Mn3Pd4Pt (Cmmm, No. 65) was studied in DFT-r2SCAN, where its average QTAIM charge of Mn equals 0.89 e, its average QTAIM charge of Pd equals -0.50 e and its average QTAIM charge of Pt equals -0.69 e. C13H10BrF3N2O2 (P-1, No. 2) was studied in r²SCAN+rVV10, where its d_NN(C–Br) equals 1.89 Å. YMgZr2 (P4mm) was studied in DFT-r2SCAN, where its principal component of the electric field gradient at the yttrium site equals -5.52 ×10²¹ V/m², its Y quadrupolar asymmetry parameter η_Q equals 0.00, its principal component of the electric field gradient at the magnesium site equals -0.83 ×10²¹ V/m², its Mg quadrupolar asymmetry parameter η_Q equals 0.00, its magnitude of the Mg quadrupole coupling constant equals 3.97 MHz and its highest Mg NQR frequency equals 1.19 MHz. Gd3Au7Sn3 (P63/m) was studied in DFT-r2SCAN, where its 5d-projected electron count per Gd site in the occupied bands equals 2.2, its centre of gravity of the occupied Gd 5d states with respect to the Fermi energy equals -2.96 eV, its 4f-projected electron count per Gd site in the occupied bands equals 7.1, its centre of gravity of the occupied Gd 4f states with respect to the Fermi energy equals -5.72 eV, its 5d-projected electron count per Au site in the occupied bands equals 9.6 and its centre of gravity of the occupied Au 5d states with respect to the Fermi energy equals -4.82 eV. Within DFT-r2SCAN, Sb-121 Mossbauer data on Na4InSbO6 (C2, No. 5) is found to have a Sb Mössbauer shift δ (w.r.t. InSb) of 7.52 mm/s, an electric quadrupole interaction parameter eQV_zz for antimony of 0.91 mm/s, a principal component of the electric field gradient at the antimony site of -2.08 ×10²¹ V/m² and a Sb quadrupolar asymmetry parameter η_Q of 0.66. Within DFT-r2SCAN, Mo2Ru5GaB2 (P4/mbm, No. 127) is found to have a Mo-4d N(E_F) per eV per Mo atom of 0.65, a Ru-4d N(E_F) per eV per Ru atom of 0.26, a Ga-4s N(E_F) per eV per Ga atom of 0.011, a Ga-4p N(E_F) per eV per Ga atom of 0.056 and a B-2p N(E_F) per eV per B atom of 0.044. LaAsO3 (P2_1/m, No. 11) was studied in DFT-r2SCAN, where its heat of formation equals -2.66 eV per atom. RbYMgTe3 (P2_1/m, No. 11) was studied in r²SCAN+rVV10, where its principal component of the electric field gradient at the magnesium site equals -0.66 ×10²¹ V/m², its Mg quadrupolar asymmetry parameter η_Q equals 0.68, its magnitude of the Mg quadrupole coupling constant equals 3.19 MHz and its highest Mg NQR frequency equals 0.889 MHz. Within r²SCAN+rVV10, RbLaHgCl6 (P-31c, No. 163) is found to have a ⟨V_Bader⟩(Rb) of 29.1 Å3, a ⟨V_Bader⟩(La) of 21.0 Å3, a ⟨V_Bader⟩(Hg) of 19.8 Å3 and a ⟨V_Bader⟩(Cl) of 36.1 Å3. Within r²SCAN+U, MnP3O9 (P-1, No. 2) is found to have a hole mass 6° off the a-axis of 15 m_e and an effective mass of holes at 6° to the ac-plane normal of 30 m_e. Mg3Ni4Ga (I4/mmm, No. 139) was studied in DFT-r2SCAN, where its DOS at E_F equals 0.45 per eV per atom. Within r²SCAN+rVV10, Cu3(TeO3)2I2 (C2/m) is found to have a hull distance of 13 meV/atom, an atomisation energy per atom of 3.67 eV per atom, a ρ_calc of 5.34 g cm⁻³ and a ΔH_f (incl. SOC) of -0.782 eV per atom.